Calculated properties

compound, space group, case, functional, mean radial displacement of the defect's first coordination shell (positive outward) [Å], maximum host-atom displacement [Å]
Zr2Ni4GaSb, "P-3m1, no. 164", "neutral Ga vacancy (V_Ga), 32-atom cell", r2SCAN, 0.000, 0.040